We ran r²SCAN+D3(BJ) on the (100) facet of Cd$_{5}$OS$_{4}$ (space group I-4m2, #119) (thickness t = 6.1 Å) (remark: doubtful: the cells may differ in a second way, such as a distortion that only some of them made, so their differences needn't come from the stated change) and found that its EA is 4.35 eV.
When Zn on the Cu site (ZnCu) in CuSrAs (space group P6$_{3}$/mmc, #194) (site fraction 1/8) is calculated with r²SCAN+rVV10, the substitution energy is 0.48 eV.
When Mn substituting for Cr in Cr2Ag2SbS6 (space group C2/m) (1 in 6) is calculated with r2SCAN meta-GGA, the total magnetic moment per cell is 16 Bohr magnetons and the maximum local spin moment is 3.691 Bohr magnetons.
We ran HISS on the (001) facet of AuLaS$_{2}$ (space group Pmma, #51) (thickness t = 5.8 Å) and found that its EA is 2.97 eV.
We ran r2SCAN meta-GGA on the (100) facet of Ga$_{4}$Ba (space group I4/mmm, #139) (thickness t = 6.8 Å) and found that its mean density of states in a window of roughly ±0.2 eV centred on E$_{F}$ is 0.529 states/eV per atom.
We ran vdW-DF3-opt1 on the (100) facet of AlCu$_{3}$Pt$_{4}$ (space group C2/m, #12) (thickness t = 9.9 Å) and found that its WF is 5.29 eV.
When Ni on the Co site (NiCo) in Al$_{2}$Cu$_{2}$Co (space group I4mm, #107) (site fraction 1/5) is calculated with DFT (PBEsol), the mean density of states in a window of roughly ±0.4 eV centred on E$_{F}$ is 0.457 states/eV per atom, the spin polarisation near the Fermi level is -6.76 %, the total magnetic moment per cell is 1.89 Bohr magnetons and the maximum local spin moment is 0.502 Bohr magnetons.
We ran MACE-MPA-0 (machine-learned potential) on a neutral Hf vacancy (VHf) in ZnIr$_{2}$Hf (space group Fm-3m, #225) (32-atom cell, chemical potentials of the pure elements) and found that its defect formation energy is 4.81 eV.
We ran DFT-LDA on neutral vanadium on the Ru site in RuMoV$_{2}$ (space group P4/mmm, #123) (32-atom host supercell) and found that its mean density of states in a window of roughly ±0.4 eV centred on E$_{F}$ is 0.672 states/eV per atom.
When the (110) facet of AgAuMn (space group I4mm, #107) (thickness t = 4.7 Å) is calculated with PET-OMat-S (machine-learned potential), the E$_{surf}$ is 0.87 J/m2.
When a neutral Cs vacancy (VCs) (7-fold site) in Cs$_{2}$Se$_{2}$O$_{5}$ (space group P1, #1) (27-atom cell, chemical potentials of the pure elements) is calculated with r2SCAN meta-GGA (remark: doubtful: it includes the strain energy of another functional's geometry), the defect formation energy is 5.07 eV.
We ran HSE06 hybrid DFT on a neutral Pt vacancy (VPt) in GaPtLaN (space group P4/nmm, #129) (32-atom cell, chemical potentials of the pure elements) (remark: doubtful: it includes the strain energy of another functional's geometry) and found that its defect formation energy is 2.60 eV.
We ran r²SCAN+rVV10 on neutral Te on the Ge site (TeGe) in CoGeTe (space group Pbca, #61) (24-atom host supercell) (remark: doubtful: the moment doesn't fit the electron count, so bands are partly filled on this k-mesh) and found that its total magnetic moment per cell is 1.557 Bohr magnetons and its maximum local spin moment is 0.558 Bohr magnetons.
When the (11-20) facet of Cu$_{2}$LaSrSb$_{2}$ (space group P-3m1, #164) (thickness t = 8.8 Å) is calculated with r2SCAN meta-GGA, the E$_{surf}$ is 0.98 J/m2.
We ran DFT (PBEsol) on As substituting for O (4-fold site) in orthorhombic LaYO3 (space group Pnma) (1 in 24) and found that its total magnetic moment per cell is 1 Bohr magnetons and its maximum local spin moment is 0.432 Bohr magnetons.
We ran rMS-RPBEl on the (100) facet of CrBaO$_{4}$ (space group Pnma, #62) (thickness t = 4.5 Å) and found that its ionization potential (IP) is 6.56 eV.
We ran DFT (PBEsol) on a (010)-oriented film of Pd$_{3}$Te$_{2}$ (thickness of about 11 Å, with substitution of the outermost Te by Se) and found that its mean density of states in a window of roughly ±0.2 eV centred on E$_{F}$ is 0.613 states/eV per atom.
We ran DFT (PBEsol) on Rh$_{5}$PdMo$_{3}$Zr$_{9}$ (space group P-31m, #162) (mid pair) and found that its mean density of states in a window of roughly ±0.4 eV centred on E$_{F}$ is 0.616 states/eV per atom and its defect–defect interaction energy (negative if attractive) is -0.077 eV.
We ran r2SCAN meta-GGA on Hg$_{2}$CdS$_{2}$Se (space group Cmc2$_{1}$, #36) and found that its E$_{form}$ is -0.42 eV atom⁻¹.
When the (100) facet of NbFeGe$_{2}$ (space group P4/nmm, #129) (thickness t = 3.6 Å) is calculated with PET-OMat-S (machine-learned potential), the E$_{surf}$ is 1.39 J/m2.
When Pt on the Pd site (PtPd) (13-fold site) in Pd$_{3}$B (space group Pnma, #62) (site fraction 1/24) is calculated with r2SCAN meta-GGA, the substitution energy is -0.04 eV.
When Se on the Cl site (SeCl) (site 1 of 3) in MnCaCsCl$_{6}$ (space group C2, #5) (site fraction 1/18) is calculated with r2SCAN meta-GGA, the a-axis lattice constant is 6.783 Å, the cell parameter along the b axis is 11.40 Å, the lattice parameter c is 7.676 Å, the mean shortest interatomic distance from the doping site is 2.368 Å and the relative change in mean atomic volume is -1.708 %.
When neutral Be on the Al site (BeAl) in AlCoBe$_{4}$ (space group F-43m, #216) (48-atom cell, chemical potentials of the pure elements) is calculated with PET-OMat-S (machine-learned potential), the defect formation energy is 0.73 eV.
When the (11-20) facet of LuNaSe$_{2}$ (space group R-3m, #166) (thickness t = 6.0 Å) is calculated with DFT-LDA (remark: doubtful: it includes the strain energy of another functional's geometry), the E$_{surf}$ is 0.95 J/m2.
We ran r2SCAN meta-GGA on Cl on the O site (ClO) (site 1 of 4) in Fe$_{4}$Bi$_{2}$O$_{9}$ (space group Pbam, #55) (site fraction 1/18) (remark: not the ground state) and found that its total magnetic moment per cell is 39 Bohr magnetons and its maximum local spin moment is 4.062 Bohr magnetons.
When a neutral Hf vacancy in HfNbRh6 (space group P4/mmm) (32-atom cell) is calculated with r2SCAN meta-GGA, the mean density of states in a window of roughly ±0.4 eV centred on E$_{F}$ is 0.833 states/eV per atom.
When a neutral Sr vacancy in Li2SrAsH (space group Cmcm) (40-atom cell) is calculated with PBEsol+D3(BJ), the maximum local spin moment is 0.000 Bohr magnetons.
We ran DFT (PBEsol) on IrCa$_{6}$Sr$_{2}$ (space group Fm-3m, #225) and found that its E$_{form}$ is -0.13 eV atom⁻¹.
When neutral C at an interstitial site ($\mathrm{C_{i}}$) in Nb$_{2}$ZrN$_{3}$ (space group R32, #155) (48-atom cell, chemical potentials of the pure elements) is calculated with DFT (PBEsol), the defect formation energy is 4.67 eV.
We ran AM05 on Cu$_{3}$Hg$_{2}$Ag$_{2}$Pt (space group Pmmm, #47) and found that its mean density of states in a window of roughly ±0.4 eV centred on E$_{F}$ is 0.307 states/eV per atom.
We ran DFT (PBEsol) on MnFeSi (space group P-62m) and found that its min. optical phonon freq. at Γ (imag. as negative) is 147.3 cm-1.
We ran DFT-LDA on Hf4TiSSe9 (space group Cm) (remark: doubtful: the gap is so narrow that the bands may be crossed or inverted) and found that its calculated min. direct gap is 0.098 eV.